Computed values

formula & case & theory & remark & result \\
\hline
oxygen vacancy near the a-Al2O3/a-SiO2 interface & 5.9 Å into the amorphous SiO2 from interface 1, at a site bonded to 2 Si & HISS & one site in one model; not converged with the cell's size; the same calculation in HSE06 missed its lab check & effective correlation energy U (charge +1) 0.26 eV; effective correlation energy U (charge 0) 3.02 eV; effective correlation energy U (charge -1) 0.82 eV \\
HfO2/SiO2 on Si0.75Ge0.25(001) strained to Si & O atom (bonded to 2 Si at 1.63 Å with an angle of 134°; 2.9 Å into the amorphous SiO2 from the Si0.75Ge0.25/SiO2 interface at the channel's upper face) in a stack & HSE06 & one small model of the interface; the alloy is an ordered stand-in & intrinsic-atomic-orbital (IAO) charge of O (ground state) -0.92 e \\